Simulation summary

MgZnGa [Pnma, #62]
functional: DFT-r2SCAN
net moment: 0.00 μB/atom

Sc<sub>2</sub>Mg<sub>2</sub>Ti [I4/mmm, #139]
functional: DFT-r2SCAN
energy of formation: -0.02 eV/atom

Y2SiS [I41/amd]
functional: DFT-r2SCAN
calculated band gap: 0.00 eV

Tb<sub>2</sub>FeSi<sub>2</sub> [C2/m, #12]
functional: DFT-r2SCAN
shear modulus: 65 GPa
Young's modulus: 157 GPa

BaMnGaF<sub>7</sub> [C2/c, #15]
functional: DFT-HSE06
calculated band gap: 5.21 eV

gamma-TiCu
functional: DFT-r2SCAN
elongation of the equilibrium shape: 1
flatness of the equilibrium shape: 1.01
share of the equilibrium shape on its main form of face: 32 %
mean surface energy of the equilibrium shape: 2.14 J/m²
formation energy of a 5 nm particle: 0.094 eV per atom
sphericity of the equilibrium shape: 0.95

HfGeO<sub>4</sub> (hafnium germanate) [I4<sub>1</sub>/a, #88]
functional: HSE06 (on a learned potential's structures, which DFT didn't relax again where its forces were small, with any size correction from that potential's own relaxations, and in HSE06's lattice)
migration barrier for interstitial Cu along the easiest path, by HSE06: 0.843 eV

Ba7MgGa32O56 [C2]
functional: DFT-HSE06
calculated band gap with spin-orbit coupling: 4.05 eV